DFT results

the reaction RhH(CO)4(g) + 9/4 O2(g) → Rh(s) + 4 CO2(g) + 1/2 H2O(g); RPBE//rev-vdW-DF2 (remark: this method missed its lab check, putting depositions too far uphill); electronic reaction energy -11.22 eV; reaction free energy with each gas at 1 bar (200 °C) -11.34 eV; reaction free energy with each gas at 1 bar (300 °C) -11.41 eV; reaction free energy with each gas at 1 bar (400 °C) -11.47 eV
isolated neutral Cl–Bi diatomic system, lowest electronic state found, unrestricted calculation; scalar-relativistic LDA (remark: unlike r2SCAN's); net number of unpaired spins (0.5 Å apart) 2
N on O's site in amorphous In-Ga oxide (In:Ga = 3:1), at an O site originally bonded to Ga at 1.89 Å, Ga at 1.98 Å, In at 2.15 Å, In at 2.45 Å; HSE06 (relaxed in HSE06) (remark: a learned potential made the glass; not checked against measurements, and a related check on crystals missed; one site in one model); reaction energy of filling the O vacancy (negative if favourable) (from ½N2, charge 0 when empty and -1 when filled, Fermi level at the conduction band minimum) 0.06 eV; reaction energy of filling the O vacancy (negative if favourable) (from ½N2, charge +2 when empty and -1 when filled, Fermi level at the conduction band minimum) 1.65 eV
OH-terminated amorphous SiO₂ (4.1 OH nm⁻²), reaction O-H* + SiCl4 → O-SiCl3* + HCl, 1.45 nm² supercell, gas pressure 10 Pa; transition-state theory on r2SCAN+rVV10 (remark: not checked against measurements; one patch of a glass that a learned potential made; the slab has a lower form); Arrhenius activation energy of desorption of the gaseous product (250 °C) 0.30 eV; log10 of the prefactor of desorption of the gaseous product in s⁻¹ (250 °C) 15.3; log10 of the rate constant of desorption of the gaseous product in s⁻¹ (250 °C) 12.4
gaseous GaMe2(GeH3)⁺, doublet, cation of: (germyl)dimethylgallium; ωB97X-D3(BJ); Hirshfeld charge on the Ga atom 0.63 e; Hirshfeld charge on each methyl ligand 0.01 e; Hirshfeld charge on the germyl ligand 0.35 e; Hirshfeld spin population on the Ga atom 0.24; Hirshfeld spin population on each methyl ligand 0.08; Hirshfeld spin population on the germyl ligand 0.61
low-density a-InGaZnO₄ (ρ = 5.53 g/cm³), O atom (bonded to 2 Ga and 1 Zn; to 1 Ga and 3 Zn without the defect; 1.74 Å from the defect) at an O vacancy (charge +2; the missing O was bonded to 1 In, 1 Ga and 1 Zn; nearest metals Ga at 2.0 Å, Zn at 2.1 Å, In at 2.3 Å, Ga at 2.6 Å and Ga at 3.3 Å); DFT-r2SCAN (remark: such values missed their lab check; a learned potential made the glass; includes a lasting rearrangement of the glass); quadrupole coupling C_Q of ¹⁷O 5.28 MHz; field-gradient asymmetry η 0.34
monoclinic HfO₂ (space group P2₁/c), F at an interstitial site; DFT-HSE06 (remark: a lower state may be missing; this method missed its lab check); lowest stable charge -1 e
wurtzite ZnO (space group P63mc), N on O's site, charge +2, spin 1/2, about Cs symmetry, nucleus: Zn with 4 O at 1.92 to 2.00 Å, 2.68 Å from the atom with the most spin; DD-PBE0 on HSE06 geometries (remark: this charge is never the stable one); quadrupole coupling eQVzz/h of ⁶⁷Zn 27.2 MHz; net spin on the atom (in its Voronoi cell) 0.002 electrons
gas-phase DI channel e⁻ + ReI₃ → 2e⁻ + ReI₂⁺ + I; PBE0-D3(BJ)//ωB97X-D3(BJ) (remark: not checked against measurements); thermochemical threshold energy at 0 K 10.55 eV
CH3CH2CH adsorbed on Ni-terminated δ-Ni2Si(100) (axes b < a < c); rev-vdW-DF2; net Bader charge on the adsorbate -0.75 e; work function change on adsorption (one adsorbate per 1.05 nm²) -0.25 eV; highest harmonic wavenumber of the adsorbate 3005 cm-1
a single Rh adatom at a close-packed step of Cu(100); transition-state theory on RPBE with r2SCAN+rVV10's prefactor (remark: the same calculation in r2SCAN+rVV10 missed its lab check on barriers; the adatom is metastable, as it's lower once it enters or rearranges the surface; the prefactor is assumed, and may be tenfold off); rate per path of descending the step by exchange (25 °C) 46000 s⁻¹; rate per path of descending the step by exchange (100 °C) 1.8e+06 s⁻¹; rate per path of descending the step by exchange (250 °C) 1.2e+08 s⁻¹; rate per path of descending the step by exchange (400 °C) 1.2e+09 s⁻¹
monoclinic ordered Hf₀.₅Zr₀.₅O₂ (space group Pc), Mn atom occupying a Hf lattice site, total magnetic moment 4 μB for q = -1 and 5 μB for q = -2; DFT-r2SCAN (remark: the host also self-traps holes; such values missed their lab check); emission width at 0 K (hole capture at charge -2) 0.52 eV
O vacancy near the interface of SiO2 on relaxed Si0.25Ge0.75(001), 0.1 Å into the Si0.25Ge0.75 from interface 1, total charge 0, reaction: Si-Si + H2 → Si-H + H-Si; RPBE (remark: one path at one site in one model; the reactants have a lower arrangement; not checked against measurements); energy of the initial state relative to the neutral site alone and H2 in the gas 0.96 eV
gaseous GaHMe2, name: hydridodimethylgallium; ωB97M-V//ωB97X-D3(BJ); change in the cation's energy on relaxing from the neutral's geometry -0.94 eV
cyclo[CH₂CH₂CH₂CH₂CH]* on Si/Ti-terminated Ti₅Si₃(0001); rev-vdW-DF2 (remark: the program warned about an electronic state); shortest bond from adsorbate C to surface Ti 2.40 Å; shortest bond from adsorbate H to surface Ti 1.99 Å; longest C-C bond length within the adsorbate 1.57 Å
aqueous cleavage of the Si-O bond of SiH2(SiH3)-OH (a cluster model of silicon) by HF with H3O⁺, microsolvated by 3 additional waters, 1 M etchant with its components preassociated, direct no-adduct channel other than the lowest identified; DLPNO-CCSD(T)/CBS//B3LYP-D4 plus ωB97M-V/SMD solvation (remark: this method missed its lab check); Gibbs energy barrier at 25 °C (largest rise from the reactants or any minimum reached first) 54.6 kJ/mol